Simulation summary

1. Co₂NiSi₆(1 0 0) slab in I4/mmm, slab thickness = 3.8 Å: DFT (PBEsol) (remark: doubtful: the cell's symmetry or starting geometry may have kept it from a lower structure) mean distance to the nearest neighbour 2.274 Å, distance between the film's outermost nuclei 2.036 Å, shortest distance between two atoms 2.256 Å
2. PtCu₂(11-20) slab in P-3m1, slab thickness = 6.7 Å: DFT (PBE) mean distance to the nearest neighbour 2.519 Å, distance between the film's outermost nuclei 5.273 Å, shortest distance between two atoms 2.462 Å
3. 2H-TaS2 in P63/mmc, sheet, 2 layers: PBE+D3(BJ) mean distance to the nearest neighbour 2.470 Å, height between the outermost atoms 9.178 Å, mean spacing of the layers 6.035 Å
4. ordered Zr₀.₅Ti₀.₅Si(1 0 0) slab in Pmn2₁, slab thickness = 3.7 Å: DFT (PBEsol) mean distance to the nearest neighbour 2.505 Å, distance between the film's outermost nuclei 2.087 Å, shortest distance between two atoms 2.392 Å
5. In₂Ga₃As₄Sb(0 1 0) slab in Cm, slab thickness = 4.2 Å: DFT (PBEsol) mean distance to the nearest neighbour 2.476 Å, distance between the film's outermost nuclei 3.071 Å, shortest distance between two atoms 2.412 Å
6. Mg₃SSeTe(11-20) slab in P3m1, slab thickness = 6.4 Å: DFT (PBEsol) mean distance to the nearest neighbour 2.496 Å, distance between the film's outermost nuclei 5.015 Å, shortest distance between two atoms 2.365 Å
7. ordered Mg₀.₇₅Cd₀.₂₅, (111)-oriented film, about 13 Å thick, with aluminum in place of the outermost cadmium: DFT (PBEsol) mean distance to the nearest neighbour 3.066 Å, height between the outermost atoms 10.26 Å, distance from a replaced site to the nearest atom of the rest of the film 3.012 Å
8. In₄Te₂SeS in Cm, free-standing 2D crystal, thickness of 2 layers: r²SCAN+D3(BJ) mean distance to the nearest neighbour 2.699 Å, height between the outermost atoms 14.10 Å, mean spacing of the layers 8.632 Å
9. ordered PtGe₀.₅Si₀.₅, (100)-oriented film, ca. 7 Å thick, in the ordered crystal's own setting, outermost Ge sites occupied by Pd: DFT (PBEsol) mean distance to the nearest neighbour 2.371 Å, height between the outermost atoms 5.626 Å, distance from a replaced site to the nearest atom of the rest of the film 2.348 Å
10. Ni4InSb in P-6m2, (11-20) surface, 8.6 Å film: DFT (PBE) mean distance to the nearest neighbour 2.536 Å, distance between the film's outermost nuclei 7.278 Å, shortest distance between two atoms 2.442 Å
11. Al₄TeSeS₂, free-standing 2D crystal: DFT (r2SCAN) mean distance to the nearest neighbour 2.414 Å, height between the outermost atoms 4.980 Å, lattice constant a 3.753 Å, lattice constant b 6.471 Å, mean distance from Al to its 4 nearest neighbours 2.476 Å
12. Al2Ga3P5 in I-4m2, (100) surface, 5.8 Å film: DFT (PBE) mean distance to the nearest neighbour 2.361 Å, distance between the film's outermost nuclei 4.320 Å, shortest distance between two atoms 2.332 Å
13. PdAuIn₄Sb₄(0 1 0) slab in C222, slab thickness = 5.9 Å: DFT (PBEsol) mean distance to the nearest neighbour 2.782 Å, distance between the film's outermost nuclei 3.274 Å, shortest distance between two atoms 2.721 Å
14. RuNiSi₂(0 0 1) slab in P2₁, slab thickness = 4.6 Å: DFT (PBEsol) mean distance to the nearest neighbour 2.352 Å, distance between the film's outermost nuclei 2.954 Å, shortest distance between two atoms 2.315 Å
15. L11 NiCu(10-10) slab, slab thickness = 5.6 Å: DFT (LDA) mean distance to the nearest neighbour 2.382 Å, distance between the film's outermost nuclei 4.730 Å, shortest distance between two atoms 2.325 Å
16. HfTiGe2Si2 in F222, (110) surface, 8.7 Å film: DFT (PBE) mean distance to the nearest neighbour 2.592 Å, distance between the film's outermost nuclei 7.727 Å, shortest distance between two atoms 2.543 Å
17. Ge₄H, free-standing 2D crystal, H → Br in the outermost H layer: DFT (PBEsol) mean distance to the nearest neighbour 2.401 Å, height between the outermost atoms 15.26 Å, distance from a replaced site to the nearest atom of the rest of the film 2.319 Å
18. Si₂CGe(11-20) slab in P3m1, slab thickness = 6.8 Å: DFT (PBEsol) mean distance to the nearest neighbour 1.997 Å, distance between the film's outermost nuclei 6.784 Å, shortest distance between two atoms 1.825 Å
19. Cu3Ga in P63/mmc, (0001) surface, 4.3 Å film: DFT (PBE) mean distance to the nearest neighbour 2.615 Å, distance between the film's outermost nuclei 2.423 Å, shortest distance between two atoms 2.611 Å
20. Au3CuSn4 in C2/m, (100) surface, 11.0 Å film: DFT (PBE) mean distance to the nearest neighbour 2.691 Å, distance between the film's outermost nuclei 10.38 Å, shortest distance between two atoms 2.611 Å
21. Li2O in Fm-3m, (111) surface, 5.3 Å film: DFT (PBE) mean distance to the nearest neighbour 1.994 Å, distance between the film's outermost nuclei 3.937 Å, shortest distance between two atoms 1.988 Å
22. WMoN in I41md, (110) surface, 4.5 Å film: DFT (PBEsol) mean distance to the nearest neighbour 1.971 Å, distance between the film's outermost nuclei 3.213 Å, shortest distance between two atoms 1.927 Å
23. AuAg3 in P63/mmc, (0001) surface, 9.4 Å film: DFT (PBEsol) mean distance to the nearest neighbour 2.857 Å, distance between the film's outermost nuclei 6.998 Å, shortest distance between two atoms 2.853 Å
24. PdSe2 in Pa-3, (010) surface, 9.4 Å film: DFT (PBE) mean distance to the nearest neighbour 2.473 Å, distance between the film's outermost nuclei 7.870 Å, shortest distance between two atoms 2.398 Å